Computed values

| crystal | space group | case | functional | max. atomic spin moment ms [μB] |
|---|---|---|---|---|
| CoO2 | - | isolated sheet, bilayer, parallel stacking, O above subsurface O | LDA+U | 1.078 |
| Fe2SbTe | P-6m2, hexagonal | - | DFT-HSE06 | 2.526 |